HSE06-D3//r2SCAN+rVV10 run on SiMe3F adsorbed on α-cristobalite SiO2(101) with 4.9 single silanols per nm², molecularly adsorbed at 0.61 per nm² (remark: the same calculation in r2SCAN+rVV10 missed its lab check) finished: energy of adsorption, negative when adsorption is favorable = -0.61 eV
RPBE-D3//r2SCAN+rVV10 run on tricarbonyl(1,3-cyclohexadiene)ruthenium adsorbed on hydroxylated monoclinic HfO2(-111), with 2.3 terminal OH and 2.3 bridging OH per nm², molecularly adsorbed at 0.76 per nm² (remark: not checked against measurements) finished: energy of adsorption, negative when adsorption is favorable = -0.63 eV
RPBE//rev-vdW-DF2 run on SiH₃OH adsorbed at the Ru/Si-terminated (110) face of CsCl-type RuSi (remark: the same calculation in rev-vdW-DF2 missed its lab check) finished: E_ad (negative = bound) = -1.06 eV, formation energy referenced to gas-phase H₂O, SiH₄ and H₂ = -1.56 eV
rev-vdW-DF2//r2SCAN+rVV10 run on GaMe3 adsorbed on Si0.5Ge0.5(100)-(2×1), with one H on each dimer atom, molecularly adsorbed at 0.82 per nm² (remark: not checked against measurements; one random arrangement of the alloy; at best metastable, as a reacted form is lower in r2SCAN+rVV10) finished: energy of adsorption, negative when adsorption is favorable = -0.45 eV
rev-vdW-DF2 run on Mo(PF₃)₆_ads on molybdenum (110) (remark: this method missed its lab check) finished: E_ad (negative = bound) = -0.44 eV, formation energy taking Mo(s), HF(g), PH₃(g) and H₂(g) as the reference states = -11.90 eV
rev-vdW-DF2//r2SCAN+rVV10 run on Si(100)-(2×1) with one Cl on each dimer atom and adsorbed SOCl₂, molecularly adsorbed at 0.85 per nm² (remark: not checked against measurements; at best metastable, as a reacted form is lower in r2SCAN+rVV10) finished: energy of adsorption, negative when adsorption is favorable = -0.26 eV
rev-vdW-DF2 run on NO on O-precovered Ru(0001) (quarter monolayer, hcp hollows, 2×2 periodicity), molecularly adsorbed at 0.99 per nm² (remark: not checked against measurements) finished: energy of adsorption, negative when adsorption is favorable = -2.71 eV
HSE06-D3//r2SCAN+rVV10 run on AlMe3 adsorbed on amorphous Al2O3 with 7.2 OH per nm², coverage 0.90 per nm², intact (remark: not checked against measurements; one small patch, and a learned potential made the glass; counts from the monomer, though the vapour can be largely dimers; the surface is metastable, as it has a lower form; at best metastable, as a reacted form is lower in r2SCAN+rVV10; a bond of the surface opens) finished: energy of adsorption, negative when adsorption is favorable = -1.93 eV
HSE06-D3//r2SCAN+rVV10 run on hexafluoroacetylacetone (enol) adsorbed on β-Si3N4(0001) with 6.0 F and 6.0 NH per nm², molecularly adsorbed at 0.67 per nm² (remark: not checked against measurements) finished: energy of adsorption, negative when adsorption is favorable = -0.51 eV
r2SCAN+rVV10//rev-vdW-DF2 run on SiBr2(CH3)2 adsorbed on W(110) (remark: the same calculation in rev-vdW-DF2 missed its lab check) finished: E_ad (negative = bound) = -1.05 eV, formation energy referenced to gas-phase CH₄, SiH₄, HBr and H₂ = -2.47 eV
ωB97M-V//r2SCAN+rVV10 run on CH4 adsorbed on bare anatase TiO2(101), coverage 0.86 per nm², intact finished: energy of adsorption, negative when adsorption is favorable = -0.26 eV
vdW-DF2 run on thiophene adsorbed on bare TiN(100), coverage 0.86 per nm², intact (remark: the same calculation in r2SCAN+rVV10 missed its lab check) finished: energy of adsorption, negative when adsorption is favorable = -0.57 eV
rev-vdW-DF2 run on CH₃ adsorbed on bare TiSi₂(001), Strukturbericht type C54, molecularly adsorbed at 0.64 per nm² (remark: not checked against measurements; the thin slab distorts; the surface is metastable, as it has a lower form) finished: energy of adsorption, negative when adsorption is favorable = -2.31 eV
RPBE-D3//r2SCAN+rVV10 run on H2S adsorbed on Ge(100)-(2×1), with one Cl on each dimer atom, coverage 0.78 per nm², intact (remark: not checked against measurements) finished: energy of adsorption, negative when adsorption is favorable = -0.16 eV
optB88-vdW//rev-vdW-DF2 run on CH₂CHCHCH₂_ads on iridium (111) (remark: the same calculation in rev-vdW-DF2 missed its lab check) finished: E_ad (negative = bound) = -2.30 eV, reaction energy of formation from gaseous CH₄ and gaseous H₂ = 2.40 eV